Simulation summary

When NaAgPdCl6 (space group No. 102) is calculated with r²SCAN, the non-SOC r2SCAN band gap is 0.62 eV.

When GaGeBr5 (space group No. 9) is calculated with r²SCAN+rVV10, the electric field gradient (EFG) Vzz at gallium nuclei is -3.89 ×10²¹ V/m², the Ga-site field-gradient asymmetry parameter is 0.80, the magnitude of e²qQ/h at the Ga site is 16.1 MHz, the highest-frequency Ga NQR line is 8.87 MHz, the electric field gradient (EFG) Vzz at germanium nuclei is -18.9 ×10²¹ V/m² and the Ge-site field-gradient asymmetry parameter is 0.04.